{"formula": "clean RuAl(110)", "case": "N atom (bonded to H, C and N) of intact adsorbed benzotriazole, at a coverage of 1.00/nm²", "xc": "r2SCAN ΔSCF on r2SCAN+rVV10 geometries", "remark": "its lab check passed, but had no case like this", "binding energy E_b of the nitrogen 1s level with respect to the Fermi energy after calibration to one experimental line [eV]": 400.16}
{"formula": "a-In-Zn-O (cation ratio In:Zn = 1:5)", "case": "In atom (with a share of the trapped electrons; neighbours O at 2.19, 2.22, 2.26 and 2.26 Å; nearest metal Zn at 2.78 Å; 1.53 Å from the defect) at an O vacancy (charge 0; the missing O was bonded to 3 In and 2 Zn; nearest metals In at 1.5 Å, Zn at 2.2 Å, Zn at 2.3 Å, In at 2.6 Å and In at 2.6 Å)", "xc": "r2SCAN meta-GGA", "remark": "such values missed their lab check, which had only other elements; a learned potential made the glass; the sign means little, as η is near 1", "¹¹⁵In NQCC (C_Q) [MHz]": 84, "electric field gradient asymmetry parameter": 0.96}
{"formula": "(112) symmetric tilt grain boundary about the [1-10] axis in θ-CuAl2, with Mn replacing Al", "case": "1.21 at/nm² of solute", "xc": "DFT-LDA", "remark": "may include another fault beside the boundary; a lower structure may exist", "moment on the Mn solute atom [μ_B]": 3.02}
{"formula": "amorphous HfO2 on amorphous InGa3Zn2O8", "case": "O atom (bonded to 1 Ga at 1.86 Å, 1 Zn at 1.99 Å and 2 In at 2.32 to 2.37 Å; 3.1 Å from the defect's centre; 3.1 Å into the amorphous InGa3Zn2O8 from the interface) at C on O's site with added H (charge +3; 0.7 Å into the amorphous InGa3Zn2O8 from the interface) in a stack", "xc": "HSE06 ΔSCF", "remark": "atoms' shifts narrowly missed their lab check; one small model of the interface; includes a wider rearrangement of the stack; atoms move off their sites; a lower structure may be missing", "ΔE_B(O 1s) relative to the same atom in the defect-free system [eV]": 0.47}
{"formula": "Co_5 cluster on the clean W-terminated WC(0001) surface", "case": "most favorable adsorption geometry found, cluster unreacted with the surface", "xc": "r2SCAN+rVV10", "remark": "this method missed its lab check", "per-atom dissociation energy of the supported cluster into isolated adatoms [eV]": 0.16, "dissociation energy for loss of one atom as an isolated adatom [eV]": 0.48, "average binding energy per atom of the supported cluster, free-atom reference (positive = bound) [eV]": 4.60, "fragmentation energy into adsorbed clusters of 3 and 2 atoms [eV]": 0.75}
{"formula": "an O vacancy with 2 N in place of 2 O beside it near the interface of amorphous Al2O3 on amorphous InGaZnO4", "case": "1.2 Å into the amorphous Al2O3 from interface 1", "xc": "HISS", "remark": "one site in one model; the defect moves or rebonds away from this site; includes a wider rearrangement of the stack; an unsure charge correction; the same calculation in HSE06 missed its lab check", "Fermi level above the amorphous InGaZnO4 VBM at which charge states +4 and +3 have equal formation energy [eV]": 1.49}
{"formula": "niobium", "case": "O_i defect, most stable configuration on the diffusion path", "xc": "RPBE", "remark": "the same calculation in PBEsol missed its lab check", "P_min, lowest principal value of the elastic dipole tensor P_ij (P > 0 for expansion) [eV]": 5.6, "intermediate eigenvalue of the elastic dipole tensor (positive for lattice expansion) [eV]": 5.6, "largest eigenvalue of the defect force-dipole tensor (positive when the defect expands the lattice) [eV]": 12.8}
{"formula": "gas-phase dissociation Mo(iPr)Cl5⁻ → MoCl5 + iPr⁻", "xc": "ωB97M-V//ωB97X-D3(BJ)", "remark": "not checked against measurements", "energy change on dissociation at 0 K [eV]": 4.98}
{"formula": "clean Si(001)-2x1", "case": "reaction AsH3(g) → AsH2* + H* (dissociative adsorption; AsH2 goes to the Si atom and H to the Ge atom) at neighbouring atoms of two dimers in one row (bare Si and bare Ge), surface cell area 2.36 nm²", "xc": "r2SCAN+rVV10", "remark": "this method missed its lab check on barriers; a state with two lone dangling bonds may have a lower, spin-polarized form", "activation barrier from the adsorbed state [eV]": 0.37, "saddle-point energy relative to the separated reactants [eV]": -0.61, "E_a,rev [eV]": 1.33}
{"formula": "anatase polymorph of TiO2 with 2 Sc and 1 Mo incorporated substitutionally at Ti sites for every 16 formula units", "case": "most stable of the configurations tested, unstressed P-4m2 structure", "xc": "r2SCAN+rVV10", "remark": "not checked against measurements", "calculated bandgap [eV]": 2.5}
{"formula": "P(OH)2 + OH dissociation channel of the isolated P(OH)3 molecule", "xc": "B2GP-PLYP-D3(BJ)//ωB97X-D3(BJ)", "remark": "not checked against measurements", "D_0 [eV]": 4.42}
{"formula": "*BF2 → *BF + *F over Ir(211)", "xc": "harmonic transition-state theory on rev-vdW-DF2", "remark": "this method missed its lab check on barriers", "log10 of the forward rate constant in s⁻¹ at 200 °C": 3.2, "log10 of the forward rate constant in s⁻¹ at 300 °C": 4.8, "log10 of the forward rate constant in s⁻¹ at 400 °C": 5.8, "lg(k_rev/s⁻¹) at 300 °C, site-normalised, unit coverages": 5.7}